Computed values

Na4Ba4Se3SF4 [I4mm] was studied in vdW-DF2 (remark: doubtful: it includes the strain energy of another functional's geometry), where its ΔE_mix vs. P4/nmm BaNaSeF and P4/nmm BaNaSF equals 2.451 meV atom⁻¹.